MgCu in No. 221; r2SCAN; density of electronic states at ε<sub>F</sub> 0.28 per eV per atom
LiNpNSe in No. 166; r2SCAN; Se 4p PDOS per atom integrated over occupied states 4.9; band center ε_4p − E<sub>VBM</sub> of occupied Se states -2.59 eV
BaCm<sub>2</sub>F<sub>8</sub> in No. 12; r2SCAN; mean Bader atomic volume of barium 23.3 Å³; ⟨V<sub>Bader</sub>⟩(Cm) 16.4 Å³; mean Bader atomic volume of fluorine 13.9 Å³
K2H2Se in C2/c; r2SCAN; electron effective mass m* 1.10 m_0